optB88-vdW predicts that a neutral molybdenum vacancy (VMo) (site 1 of 2) in Mo2WZrS8 (space group P3m1, #156) (simulation box of 36 atoms) (remark: doubtful: the cells may differ in a second way, such as a distortion that only some of them made, so their differences needn't come from the stated change) has an electronic DOS in a window of about ±0.4 eV centered on the Fermi energy of 0.186 states/eV per atom. HSE06 predicts that Zn4FeSc5 (space group P4/mmm, #123) has an electronic DOS in a window of about ±0.4 eV centered on the Fermi energy of 0.503 states/eV per atom. PBEsol gives a neutral tantalum vacancy (VTa) in TaSrNO2 (space group P4mm, #99) (simulation box of 30 atoms) (remark: doubtful) a computed occupied-unoccupied gap of 0.116 eV. HISS predicts that Zn4Pd5Sc (space group P4/mmm, #123) has a computed E_gap of 0.00 eV. OFR2 gives Ti2Si (space group P-62m, #189) an electronic DOS in a window of about ±0.2 eV centered on the Fermi energy of 0.570 states/eV per atom. r²SCAN gives a neutral yttrium vacancy (VY) (next to 3 Sb and 3 Te) in Y8Sb3PTe4 (space group R-3m, #166) (32-atom host supercell, chemical potentials taken from the elemental phases) a formation energy E_f of 1.86 eV. r²SCAN gives the Mo3W2V3(010) surface (space group Immm, #71) (film thickness 8.7 Å) an electronic DOS in a window of about ±0.2 eV centered on the Fermi energy of 0.690 states/eV per atom. PBEsol predicts that the CuAgCo2(100) surface (space group I4/mmm, #139) (film thickness 5.3 Å) (remark: doubtful) has an electronic DOS in a window of about ±0.2 eV centered on the Fermi energy of 1.368 states/eV per atom and a spin polarization near the Fermi level of -76.56 %. HSE06 predicts that the CdAg2SiS3Te(010) surface (space group Cm, #8) (film thickness 3.9 Å) has a computed smallest valence-to-conduction band gap at the same k-point of 2.817 eV. vdW-DF2 predicts that a 2D form of NiC4N2H8O4 (space group C2/m, #12) (2L) has an ionization energy of 5.14 eV. PBEsol gives LaScAgGa (space group F-43m) an electronic DOS in a window of about ±0.2 eV centered on the Fermi energy of 1.093 states/eV per atom, an average band velocity magnitude at EF of 1.931 10⁵ m/s, a Hill-averaged shear modulus GH of 18.62 GPa, a Young's modulus E in the Hill approximation of 51.29 GPa, a single-crystal elastic constant C11 of 88.59 GPa and a single-crystal elastic constant C12 of 60.53 GPa. r2SCAN+SOC gives the Tl2FrCl3(100) surface (space group I4/mmm, #139) (film thickness 9.4 Å) a conduction band minimum below the vacuum level of 2.04 eV. r²SCAN gives zinc-site silver (AgZn) (site 3 of 5) in Zn5MgO6 (space group Pm, #6) (1 out of 10) a lattice parameter a of 5.601 Å, a unit-cell parameter b of 3.243 Å, a unit-cell parameter c of 7.983 Å, a ⟨dNN⟩ (dopant site, 4-fold coordination) of 2.190 Å and a change in average atomic volume of 2.437 %. HSE06 predicts that the Ba2PoMnO6(110) surface (space group Fm-3m, #225) (film thickness 5.8 Å) (remark: not the ground state) has a largest single-site spin moment (m_max) of 2.556 μB. HISS predicts that Zn4Pd2Y (space group P42/mnm, #136) has an electronic DOS in a window of about ±0.4 eV centered on the Fermi energy of 0.280 states/eV per atom. PBEsol gives Ni7Fe2Y2La (space group C2, #5) an E_form of -0.28 eV/atom.